DFT results

PBE0-D3(BJ)//ωB97X-D3(BJ) gives the exchange reaction GaF3(g) + Al(CH3)2Cl(g) → GaClF2(g) + Al(CH3)2F(g) (remark: not checked against measurements) an enthalpy change from reactants to products at 298 K of -55.9 kJ/mol.
transition-state theory on optB88-vdW//r2SCAN+rVV10 gives MoO2Cl2 adsorbed on a full inhibitor layer of pyridine (bound by pyridine → C5H4N* + ½ H2; 4.5 per nm²), less one molecule per cell, on bare TiN(100) (1.78 nm² cell) (remark: not checked against measurements; the adsorbed precursor is ionized, so this holds only at about one per cell; with estimated vibrations) an Arrhenius activation energy of molecular desorption at 400 °C of 1.09 eV, a log10 of the molecular desorption rate constant in s⁻¹ at 250 °C of 5.9, a log10 of the molecular desorption rate constant in s⁻¹ at 400 °C of 8.3 and a log10 of the molecular desorption rate constant in s⁻¹ at 550 °C of 9.7.